Computed values

CsNbN2 (Fd-3m) | r2SCAN | modulus of elasticity in shear 34 GPa | E 91 GPa
normal spinel magnesium aluminate | PBE0 | magnetic moment per atom 0.00 μB/atom
In1 Li1 Mg2 Te4 (I-42m, No. 121) | a model fitted to full electron-phonon transport (PBEsol, on bands fitted to HSE06's, with spin-orbit coupling) | optimized power factor S²σ for electron doping (directional mean, model calibrated on full matrix elements) 5.0 μW/(cm K²)
Ga1 Hf2 N1 (P63/mmc, No. 194), temperature: 300, mass of: N, mass: 56.0 | Boltzmann equation in the hybrid HSE06, with N's mass set to 56 (remark: without scattering by electrons; metallic, and in good metals electrons carry most of the heat; the lattice part leaves out scattering by electrons, so may be too high) | direction-averaged lattice thermal conductivity κ_lat at 300 K from the HSE06 phonon BTE with one element's atomic mass altered 11.87 W/m·K | phonon thermal conductivity κph in the best heat-conducting direction at 300 K from HSE06 Boltzmann transport, with the mass of one atomic species altered 13.11 W/m·K | phonon thermal conductivity κph in the lowest-κ direction at 300 K, from the Boltzmann equation with the HSE06 hybrid functional and a modified mass for one element 9.39 W/m·K | ratio of maximum to minimum directional lattice thermal conductivity at 300 K from the Boltzmann transport equation with HSE06 and a modified atomic mass for one element 1.40 | average κL without isotope scattering at 300 K (HSE06 BTE, one element's mass modified) 12.06 W/m·K | κ_lat(300 K) along the a axis from the BTE with HSE06 force constants and mass substitution on one element 13.11 W/m·K
Cu6 Li6 Na1 (Immm, No. 71) | r²SCAN+rVV10 | E_f 0.03 eV/atom
Ba11 C2 N10 (Pnn2, No. 34) | r2SCAN | bulk modulus B 48 GPa
Rb1 Sb2 Sn2 (C2/m, No. 12) | r²SCAN+rVV10 | E_f -0.26 eV/atom
Mo1 Sc2 (C2/m, No. 12) | r2SCAN | E_f 0.16 eV/atom